Computed values

oxygen interstitial (O_i) in amorphous In-Zn oxide with In:Zn = 5:1, charge 0, as a peroxide ion, with O bonded to In at 2.19 Å, In at 2.26 Å, In at 2.37 Å, and O bonded to In at 2.18 Å, Zn at 2.20 Å, In at 2.23 Å; DFT (r2SCAN) (remark: a learned potential made the glass); O-O bond length 1.502 Å; highest harmonic wavenumber of the defect's atoms, with the host held 849 cm-1; mean Bader charge of that O -0.72 e